Calculated properties

Crystal & Space group & Method & 3d orbital population per Cu atom (occupied states) & EF-referenced center of mass of the occupied Cu 3d partial DOS [eV] & 5d orbital population per Hg atom (occupied states) & EF-referenced center of mass of the occupied Hg 5d partial DOS [eV] & 2p orbital population per F atom (occupied states) & EF-referenced center of mass of the occupied F 2p partial DOS [eV] \\
\hline
Hg₂CuF₈ & C2/m & r²SCAN & 8.6 & -3.89 & 9.8 & -3.88 & 5.6 & -2.51 \\